DFT results

Q: What does PBEsol give for hexagonal Ni₅In (P6̄2m, hexagonal)?
A: The transverse speed of sound in a polycrystal is 2.592 km/s and the elastic Debye temperature is 380.6 K.

Task: estimate the LDA result for monoclinic GaBP₂ (Cm, monoclinic).
Answer: theoretical band gap 0.39 eV